{"formula": "CdCl2(001) surface", "sg": "Pnnm, orthorhombic", "case": "3.9 Å thick", "xc": "rSCAN", "IP [eV]": 8.28}
{"formula": "Cr6CdGe", "sg": "Pm-3, cubic", "case": "V_Ge⁰, 32-atom simulation cell, with respect to the elemental phases", "xc": "PET-OMat-S (machine-learned potential)", "formation energy E_f [eV]": 3.17}
{"formula": "ordered Sn0.5Ge0.5O2", "sg": "P-421m, tetragonal", "xc": "GGA-PBEsol", "average volume per atom [Å³/atom]": 10.8}
{"formula": "AgSbBr4", "sg": "P2/m, monoclinic", "xc": "PBE+D3(BJ)", "average interlayer distance d [Å]": 6.238}
{"formula": "NiAg3Cu4", "sg": "Cm", "xc": "GGA-PBEsol", "net magnetization [Bohr magnetons per atom]": 0.01}
{"formula": "Ga4Al2As5Sb", "sg": "P3m1, trigonal", "case": "As_i⁰, 36-atom simulation cell, with respect to the elemental phases", "xc": "GGA-PBE", "formation energy E_f [eV]": 1.99}
{"formula": "ordered MoSe1.5Te0.5", "sg": "P3m1, trigonal", "case": "Al_Mo (next to 6 Se), sublattice concentration 1/8", "xc": "PBE+D3(BJ)", "remark": "doubtful", "net μ_spin per cell [Bohr magnetons]": 0.476, "maximum site-projected spin moment [Bohr magnetons]": 0.088}
{"formula": "ZrTiO4", "sg": "P21", "case": "(001) surface, 10.3 Å film", "xc": "PBE+U", "E_vac − E_CBM [eV]": 1.36}
{"formula": "Ca2NH(10-10) surface", "sg": "P-3m1, trigonal", "case": "15.0 Å thick", "xc": "GGA-PBEsol", "IP [eV]": 1.99}
{"formula": "Ge2BiSb3Te8", "sg": "Pm, monoclinic", "case": "2D sheet, 1 monolayer", "xc": "rev-vdW-DF2", "conduction-band effective mass [m_e]": 0.09}
{"formula": "FeB-type TiSi(100) surface", "sg": "Pnma, orthorhombic", "case": "6.5 Å thick", "xc": "PW91", "electron work function [eV]": 2.90}
{"formula": "CuZnO2", "sg": "P3m1, trigonal", "case": "Ga_Zn, Ga doping level: 25%", "xc": "GGA-PBEsol", "average DOS within approximately ±0.4 eV of the Fermi level [states/eV per atom]": 0.577}
{"formula": "NiH", "sg": "Fm-3m", "case": "neutral B interstitial, 32-atom cell", "xc": "GGA-PBEsol", "average DOS within approximately ±0.4 eV of the Fermi level [states/eV per atom]": 0.360}
{"formula": "ordered Hg0.5Zn0.5Se0.5Te0.5", "sg": "P3m1, trigonal", "xc": "LAK", "directionally averaged hole effective mass (harmonic mean) [m_e]": 0.116}
{"formula": "Au3Mg2", "sg": "P-3m1", "xc": "EAM (force field)", "remark": "doubtful: it relaxed to a cell whose proportions differ from the given one's by over 8%", "average volume per atom [Å³/atom]": 21.5}
{"formula": "InAlSb2", "sg": "P-4m2", "case": "neutral In vacancy, 32-atom cell", "xc": "r²SCAN", "remark": "doubtful: the moment doesn't fit the electron count, so bands are partly filled on this k-mesh", "calculated largest gap near E_F [eV]": 0.482, "calculated ε(lowest unoccupied) − ε(highest occupied) [eV]": 0.000}
{"formula": "ordered Si0.5Ge0.25Sn0.25", "sg": "Cm, monoclinic", "xc": "rev-vdW-DF2", "average DOS within approximately ±0.4 eV of the Fermi level [states/eV per atom]": 0.113}
{"formula": "MoSeS", "sg": "C2/m, monoclinic", "case": "2D sheet, 2-layer", "xc": "PBE+D3(BJ)", "cleavage energy [J/m²]": 0.55}
{"formula": "YVAl6", "sg": "I4mm, tetragonal", "xc": "PET-OMat-S (machine-learned potential)", "bulk modulus B [GPa]": 88}
{"formula": "VCoSi", "sg": "I-4m2, tetragonal", "case": "Va_V⁰, biaxially strained by -1% in the (001) plane (ordered-cell indices), supercell of 24 atoms, chemical potentials of the pure elements", "xc": "GGA-PBEsol", "formation energy E_f [eV]": 4.15}
{"formula": "InGa2PSb2", "sg": "P3m1", "xc": "GGA-PBE", "average DOS within approximately ±0.4 eV of the Fermi level [states/eV per atom]": 0.110}
{"formula": "HfGe2Si3N8", "sg": "C2, monoclinic", "case": "V_Si⁰ (site 1 of 2), 28 atoms/cell", "xc": "r²SCAN", "average outward movement of the atoms coordinating the defect site [Å]": -0.446, "largest displacement of a host atom [Å]": 1.701}
{"formula": "body-centered cubic K(111) surface", "case": "9.0 Å thick", "xc": "SevenNet-l3i5 (machine-learned potential)", "surface formation energy [J/m²]": 0.00, "experiment": "K (bcc, Im-3m): mean surface energy 0.149 J/m²"}
{"formula": "Rb2O", "sg": "R-3m, rhombohedral", "xc": "GGA-PBE", "unit-cell parameter a [Å]": 4.281, "c [Å]": 19.59, "mass per unit volume [g/cc]": 2.995, "mean distance to the closest neighbouring atom [Å]": 2.794, "minimum interatomic distance [Å]": 2.794, "experiment": "Rb2O (cubic, Fm-3m): density 4 g/cm³ (298 K)"}